Computed values

Cs2Rb2TeSe (space group Imma) | SevenNet-0 (machine-learned potential) | cell volume per atom 52.2 Å^3/atom